Simulation summary

compound & space group & functional & calculated smallest direct gap [eV] \\
\hline
ordered YSc$_{0.5}$In$_{0.5}$N$_2$ & I4/mmm & PBE0 & 2.060 \\